r²SCAN+rVV10 gives a surface Al atom (bonded to H and 6 Al; 0.4 Å above the adsorbate-free surface's top heavy atom) beside reacted HBr (split into Br (on Al) and H (on Al)) on bare Al(111) (coverage 0.91 per nm²) (remark: other products may be lower) a bond length Al-H of 1.61 Å, a shortest bond length Al-Al of 2.85 Å and a longest bond length Al-Al of 2.86 Å.
PBE0-D3(BJ)//ωB97X-D3(BJ) predicts that the gas-phase ion-pair formation e⁻ + InMe2F → InMeF⁺ + CH3⁻ + e⁻ (remark: not checked against measurements) has a thermochemical threshold energy at 0 K of 9.81 eV.
DFT-HSE06 gives B on Si's site next to C on Si's site in β-Si3N4 in P63/m (in its lowest form at each charge) (remark: the supercell may bias an open shell's anisotropy; not checked against measurements) a slope of the formation energy with tensile biaxial strain in the (001) plane (charge +1, Fermi level at the valence band top) of 49 meV/%, a slope of the formation energy with tensile strain under uniaxial stress along [100] (charge +1, Fermi level at the valence band top, minimum over orientations) of -35 meV/% and a slope of the formation energy with tensile strain under uniaxial stress along [100] (charge +1, Fermi level at the valence band top, maximum over orientations) of 95 meV/%.
DFT (LDA) predicts that wurtzite Al0.75Sc0.25N doped with O (12.5% of anion sites), charge-compensated by cation vacancies (4.17% of cation sites) (stress-free, one quasi-random Al34Sc12N42O6 cell, lowest unconstrained path found for polarization reversal in 48 formula units) (remark: not checked against measurements) has a switching barrier of 67.1 meV per formula unit.
r²SCAN+rVV10 predicts that Pca2₁ Hf0.5Zr0.5O2 with 18.8% Sn on the cation sites (stress-free, one quasi-random Hf13Zr13Sn6O64 cell) has a density of 8.084 g/cm³ and an effective polar phonon frequency of 296 cm-1.
r²SCAN+rVV10 predicts that MeOH adsorbed on bare C54-TiSi2(001) (coverage 0.64 per nm², intact) (remark: the thin slab distorts; the surface is metastable, as it has a lower form) has a net Bader charge on the adsorbate of -0.01 e and a work function change on adsorption of -0.50 eV.
r²SCAN with semicore states predicts that a Zn atom (bonded to 4 O at 1.89 to 2.16 Å) in amorphous oxide with a metal composition of In:Ga:Zn = 2:2:1 (defect-free, quenched sample 6) (remark: such values missed their lab check; a learned potential made the glass) has a quadrupole coupling C_Q of ⁶⁷Zn of 29.9 MHz.
DFT-PBEsol gives Ir/Ir(111), single adatom at an A-type step with alternating Ir and Co edge atoms (remark: the same calculation in r2SCAN+rVV10 missed its lab check on metal adatoms; the added element's arrangement is assumed; one such structure, met by chance) an adsorption energy from the free atom, once it has entered or rearranged the surface of -8.383 eV.
DFT-r2SCAN gives Mn_Al at the (0001) I2 stacking fault in aluminum nitride (AlN) in No. 186 (charge -1) (remark: not checked against measurements) a segregation energy (on the site nearest the fault plane, negative if bound, from the side of the polar fault on which the guest's energy is lower) of 0.063 eV and a segregation energy (on the lowest site near the fault, negative if bound, from the side of the polar fault on which the guest's energy is lower) of -0.047 eV.
r²SCAN-D4//ωB97X-D3(BJ) gives gaseous FeI(CO)4 (name: tetracarbonyliodoiron) (remark: not checked against measurements; the double hybrid and the other functionals disagree; probably a little low, as the bonds to iodine come out too short) a vertical electron affinity of 2.17 eV and an anion vertical detachment energy of 3.49 eV.
scalar-relativistic r²SCAN gives a pair of neutral Ag and Pt atoms in vacuum (lowest electronic state found, spin-unrestricted) a net number of unpaired spins (1.1 Å apart) of 5, a net number of unpaired spins (1.4 Å apart) of 1, a net number of unpaired spins (1.5 Å apart) of 1, a net number of unpaired spins (1.6 Å apart) of 1, a net number of unpaired spins (1.8 Å apart) of 1 and a net number of unpaired spins (2 Å apart) of 1.
transition-state theory with Eckart tunneling on PW6B95-D3(BJ)//ωB97X-D3(BJ) gives the gas-phase abstraction Ni(EtCp)2 + H → Ni(cyclo[C(CHCH3)CHCHCHCH])(EtCp) + H2 (remark: not checked against measurements) a log10 of the rate constant in cm³ molecule⁻¹ s⁻¹ (100 °C, high-pressure limit) of -19.3, a log10 of the rate constant in cm³ molecule⁻¹ s⁻¹ (200 °C, high-pressure limit) of -17.7, a log10 of the rate constant in cm³ molecule⁻¹ s⁻¹ (300 °C, high-pressure limit) of -16.6 and a log10 of the rate constant in cm³ molecule⁻¹ s⁻¹ (400 °C, high-pressure limit) of -15.8.
scalar-relativistic CCSD(T) predicts that a pair of neutral La and Lu atoms in vacuum (lowest electronic state found, relative to the separate atoms) (remark: not checked against measurements) has an interaction energy (0.6 Å apart) of 2259.1 eV, an interaction energy (0.7 Å apart) of 1282.6 eV, an interaction energy (0.8 Å apart) of 758.2 eV, an interaction energy (0.9 Å apart) of 467.7 eV, an interaction energy (1 Å apart) of 297.3 eV and an interaction energy (1.1 Å apart) of 191.8 eV.
r²SCAN+rVV10 predicts that 4-atom Cu cluster on CH3-covered Si(111) with full coverage of one CH3 on each top-layer Si atom (lowest form found, unreacted with the surface) (remark: this method missed its lab check; an atom lies within the surface; may include a change of the surface itself; includes the cost of raising sunken adatoms to the surface) has an energy to detach one atom as an isolated adatom of 0.56 eV.
RPBE-D3//r²SCAN+rVV10 predicts that SiMe4 adsorbed on fluorinated monoclinic HfO2(-111), with 18.3 F per nm² (coverage 0.76 per nm², intact) (remark: not checked against measurements; the surface is metastable, as it has a lower form; a bond of the surface opens) has an adsorption energy (negative if bound) of -0.37 eV.
B3LYP-D4/C-PCM predicts that the first transition state in the aqueous cleavage of the Si-O bond of Si(OSiH3)2(CH3)-OSiH3 (a cluster model of a low-k organosilicate) by HF2⁻ (3 further explicit waters, etchant at 1 mol/L, associative path; at this point: Si-F forms) has a Si-O distance (bond to the leaving group) of 1.658 Å, a magnitude of the imaginary frequency of 115 cm-1, a Si-F distance (forming bond) of 2.155 Å and an angle between the forming bond and the bond to the leaving group of 81 degrees.